First-principles data

When NbIr [P21/m] is calculated with r²SCAN, the DOS(EF) is 0.60 per eV per atom.
We ran r²SCAN on YZrZn [Cmcm] and found that its DOS(EF) is 0.81 per eV per atom.